Computed values

crystal  symmetry  system  functional  remark  result  experiment
antifluorite Mg2Ge  -  substitutional zirconium on the magnesium site, site fraction 1/16  r2SCAN  -  lattice constant a 6.379 Å; mean distance from the doped site to its 4 nearest neighbours 2.753 Å; change in volume per atom 0.616 %  -
2H-CuYO2  -  substitutional antimony on the copper site, site fraction 1/8  r2SCAN  doubtful: the moment doesn't fit the electron count, so bands are partly filled on this k-mesh  computed widest gap near the Fermi level 1.258 eV; computed gap between filled and empty levels 0.000 eV  undoped CuYO2 (phase not stated): optical gap 3.5 eV
Y2Ni4AlSi3  P-4m2  neutral Si vacancy (4-fold site), 30-atom cell  PBEsol  -  density of states within about 0.4 eV of the Fermi level 0.674 states/eV per atom  -
BaYPt2P2  P-3m1  (11-20) surface, 6.2 Å film  r2SCAN  -  surface energy 1.17 J/m2  -
orthorhombic InBa2(010) surface  Pnma, orthorhombic  8.8 Å thick layer  r2SCAN-L  -  work function 2.63 eV  -
monoclinic ZnCd3S4  Pm, monoclinic  -  HSE06  -  computed widest gap near the Fermi level 2.274 eV; computed gap between filled and empty levels 2.274 eV  -
rhombohedral In5P4As(11-20) surface  R-3m, rhombohedral  3.9 Å thick layer  LDA  -  work function 4.91 eV  -
monoclinic Pt4MoVSi6  Pm, monoclinic  neutral antisite vanadium on the platinum sublattice (site 3 of 4), 24 atoms per supercell  PBEsol  -  density of states within about 0.4 eV of the Fermi level 0.378 states/eV per atom  -
hexagonal Zr3CaN4  P6_3/mmc, hexagonal  neutral calcium-site vacancy, 48-site supercell, all Δμ = 0 relative to the elemental phases  HSE06  doubtful: it includes the strain energy of another functional's geometry  defect formation energy 2.06 eV  -
monoclinic HgCdGeTe4  C2, monoclinic  -  AM05  -  mean electron mass 0.11 m_e  -
hexagonal Si3C(11-20) surface  P-6m2, hexagonal  8.5 Å thick layer  N12  -  electron affinity 4.45 eV  -
hexagonal Ni2Ca(10-10) surface  P6_3/mmc, hexagonal  4.3 Å thick layer  PBEsol  -  density of states within about 0.2 eV of the Fermi level 1.196 states/eV per atom; spin polarisation near the Fermi level -43.15 %; largest spin moment on one atom 0.358 μB  -
monoclinic Ni2P2O7(110) surface  C2/m, monoclinic  9.9 Å thick layer  r2SCAN+rVV10  not the ground state  computed band gap 1.99 eV  -
monoclinic Ti2Te3(100) surface  C2/m, monoclinic  18.0 Å thick layer  r2SCAN  -  density of states within about 0.2 eV of the Fermi level 0.678 states/eV per atom  -
monoclinic Tl2MgCl4(010) surface  C2/m, monoclinic  9.5 Å thick layer  HSE06  -  surface energy 0.13 J/m2  -
orthorhombic TaAu3Se2S2  Cmm2, orthorhombic  -  HSE06  -  energy of formation -0.43 eV/atom  -